Calculated properties

Compound & Case & Functional & Remark & Result \\
\hline
benzene adsorbed on Si(100)-(2×1), with one H on each dimer atom & coverage 0.85 per nm², intact & r2SCAN+rVV10 & - & deformation energy of the surface 0.00 eV; energy cost of distorting the adsorbate from its free geometry to its adsorbed geometry 0.00 eV; interaction energy of the deformed adsorbate and surface -0.27 eV; ΔEc,nl on adsorption (nonlocal dispersion term) -0.19 eV \\
tricarbonyl(1,3-cyclohexadiene)ruthenium adsorbed on Si0.5Ge0.5(100)-(2×1), with one H on each dimer atom & undissociated, 0.82 molecules/nm² & r2SCAN+rVV10 & one random arrangement of the alloy & deformation energy of the surface 0.00 eV; energy cost of distorting the adsorbate from its free geometry to its adsorbed geometry 0.01 eV; interaction energy of the deformed adsorbate and surface -0.50 eV; ΔEc,nl on adsorption (nonlocal dispersion term) -0.40 eV \\
SiH4 adsorbed on a fluorinated α-Al2O3(1-102) surface bearing 8.2 terminal F/nm² and 8.2 bridging F/nm² & undissociated, 0.82 molecules/nm² & r2SCAN+rVV10 & the surface is metastable, as it has a lower form & deformation energy of the surface 0.01 eV; energy cost of distorting the adsorbate from its free geometry to its adsorbed geometry 0.00 eV; interaction energy of the deformed adsorbate and surface -0.23 eV; ΔEc,nl on adsorption (nonlocal dispersion term) -0.14 eV; ΔZPE of adsorption 0.05 eV; highest harmonic ν̃ of the adsorbate 2252 cm⁻¹ \\
PH3 adsorbed on hydroxylated m-HfO2(001), 7.6 bridging OH nm⁻² & undissociated, 0.95 molecules/nm² & r2SCAN+rVV10 & - & deformation energy of the surface 0.14 eV; energy cost of distorting the adsorbate from its free geometry to its adsorbed geometry 0.03 eV; interaction energy of the deformed adsorbate and surface -0.73 eV; ΔEc,nl on adsorption (nonlocal dispersion term) -0.21 eV; ΔZPE of adsorption 0.07 eV; highest harmonic ν̃ of the adsorbate 2455 cm⁻¹ \\
CO on α-quartz SiO2(0001) with 9.7 geminal silanols per nm² & undissociated, 0.70 molecules/nm² & r2SCAN+rVV10 & - & deformation energy of the surface 0.00 eV; energy cost of distorting the adsorbate from its free geometry to its adsorbed geometry 0.00 eV; interaction energy of the deformed adsorbate and surface -0.17 eV; ΔEc,nl on adsorption (nonlocal dispersion term) -0.09 eV; ΔZPE of adsorption 0.02 eV; highest harmonic ν̃ of the adsorbate 2200 cm⁻¹ \\
hydroxylated anatase TiO2(001) (4.7 terminal OH per nm²) with adsorbed NH2 & undissociated, 0.78 molecules/nm² & r2SCAN+rVV10 & the real surface's reconstruction is left out & deformation energy of the surface 0.37 eV; energy cost of distorting the adsorbate from its free geometry to its adsorbed geometry 0.04 eV; interaction energy of the deformed adsorbate and surface -1.10 eV; ΔEc,nl on adsorption (nonlocal dispersion term) -0.14 eV; ΔZPE of adsorption 0.12 eV; highest harmonic ν̃ of the adsorbate 3530 cm⁻¹ \\
HfCp(NMe2)3 adsorbed on bare β-Ga2O3(010) & coverage 0.73 per nm², intact & r2SCAN+rVV10 & partly dissociated, with a bond stretched by over 18%; the surface is metastable, as it has a lower form; a bond of the surface opens & deformation energy of the surface 2.70 eV; energy cost of distorting the adsorbate from its free geometry to its adsorbed geometry 4.88 eV; interaction energy of the deformed adsorbate and surface -11.72 eV; ΔEc,nl on adsorption (nonlocal dispersion term) -1.13 eV \\
Ta(NMe2)5 adsorbed on TiN(111), with a full layer of O in the places of the next N & undissociated, 0.68 molecules/nm² & r2SCAN+rVV10 & partly dissociated, with a bond stretched by over 18%; an idealized termination; a bond of the surface opens & deformation energy of the surface 1.56 eV; energy cost of distorting the adsorbate from its free geometry to its adsorbed geometry 1.37 eV; interaction energy of the deformed adsorbate and surface -4.80 eV; ΔEc,nl on adsorption (nonlocal dispersion term) -0.76 eV \\
atomic chlorine on the bare GaP(110) surface & adsorbate loading of 0.80 per nm² & r2SCAN+rVV10 & - & deformation energy of the surface 1.05 eV; interaction energy of the deformed adsorbate and surface -3.64 eV; ΔEc,nl on adsorption (nonlocal dispersion term) -0.11 eV; ΔZPE of adsorption 0.03 eV; highest harmonic ν̃ of the adsorbate 376 cm⁻¹ \\
SiH3(NiPr2) adsorbed on the clean Co(0001) surface & undissociated, 1.19 molecules/nm² & r2SCAN+rVV10 & at best metastable, as a reacted form is lower in r2SCAN+rVV10 & deformation energy of the surface 0.01 eV; energy cost of distorting the adsorbate from its free geometry to its adsorbed geometry 0.14 eV; interaction energy of the deformed adsorbate and surface -1.00 eV; ΔEc,nl on adsorption (nonlocal dispersion term) -0.64 eV \\
MeOH adsorbed on bare Ge(100), with buckled dimers (p(2×2)) & coverage 0.78 per nm², intact & r2SCAN+rVV10 & - & deformation energy of the surface 0.06 eV; energy cost of distorting the adsorbate from its free geometry to its adsorbed geometry 0.02 eV; interaction energy of the deformed adsorbate and surface -0.97 eV; ΔEc,nl on adsorption (nonlocal dispersion term) -0.19 eV; ΔZPE of adsorption 0.06 eV; highest harmonic ν̃ of the adsorbate 3693 cm⁻¹ \\
AlMe2Cl adsorbed on amorphous InGaZnO4 with 6.9 OH per nm² & undissociated, 0.86 molecules/nm² & r2SCAN+rVV10 & one small patch, and a learned potential made the glass; the surface is metastable, as it has a lower form; a bond of the surface opens & deformation energy of the surface 1.03 eV; energy cost of distorting the adsorbate from its free geometry to its adsorbed geometry 0.79 eV; interaction energy of the deformed adsorbate and surface -4.13 eV; ΔEc,nl on adsorption (nonlocal dispersion term) -0.35 eV \\